At the DFT-HSE06 level, an interstitial Cu atom (Cu<sub>i</sub>) in zinc-blende indium phosphide (F-43m) (charge state +1) (remark: rough, as it relaxed to another structure than r2SCAN's; that move may be an artifact of one k-point) shows an on-site force constant of Cu (softest direction) of 1.1 eV/Å², an on-site force constant of Cu (intermediate direction) of 1.1 eV/Å² and an on-site force constant of Cu (stiffest direction) of 1.2 eV/Å².
According to DFT-HSE06, Cu substituting for Si (Cu<sub>Si</sub>) in zinc-blende silicon carbide (charge q = 0, 2S = 3) (remark: from a small supercell, whose images affect the defect strongly) has an on-site force constant of Cu (in any direction) of 10.1 eV/Å².
At the DFT-r2SCAN level, Cu substituting for Al (Cu<sub>Al</sub>) in zinc-blende aluminum antimonide (charge state -2) shows an on-site force constant of Cu (in any direction) of 5.4 eV/Å².
At the DFT-HSE06 level, an interstitial Cu atom (Cu<sub>i</sub>) in zinc-blende gallium arsenide (F-43m) (charge state +1) (remark: rough, as it relaxed to another structure than r2SCAN's; that move may be an artifact of one k-point) shows an on-site force constant of Cu (in any direction) of 2.3 eV/Å².
At the DFT-PBEsol level, an interstitial Cu atom (Cu<sub>i</sub>) in cubic boron arsenide (charge state +1) shows an on-site force constant of Cu (in any direction) of 6.6 eV/Å².
According to DFT-r2SCAN, an interstitial Cu atom (Cu<sub>i</sub>) in rock-salt magnesium oxide (charge state +1) (remark: rough, as an atom is too loosely held to be harmonic) has an on-site force constant of Cu (in any direction) of 15.5 eV/Å².
At the DFT-HSE06 level, Cu on Ge's site in zinc-blende GeSi (F-43m) (ordered model, charge -1) (remark: rough, as its electronic state depends on the k-points; the force constants are rough) shows an on-site force constant of Cu (softest direction) of 6.0 eV/Å², an on-site force constant of Cu (intermediate direction) of 9.9 eV/Å² and an on-site force constant of Cu (stiffest direction) of 10.1 eV/Å².
According to DFT-r2SCAN, an interstitial Cu atom (Cu<sub>i</sub>) in zinc-blende boron phosphide (charge state +1) has an on-site force constant of Cu (in any direction) of 8.9 eV/Å².
According to DFT-PBEsol, an interstitial Cu atom (Cu<sub>i</sub>) in c-indium oxide (charge state +1) (remark: rough, as an atom is too loosely held to be harmonic) has an on-site force constant of Cu (softest direction) of 3.8 eV/Å², an on-site force constant of Cu (intermediate direction) of 3.8 eV/Å² and an on-site force constant of Cu (stiffest direction) of 6.6 eV/Å².
At the DFT-PBEsol level, an interstitial Cu atom (Cu<sub>i</sub>) in zinc-blende aluminum phosphide (F-43m) (charge state +1) shows an on-site force constant of Cu (in any direction) of 3.2 eV/Å².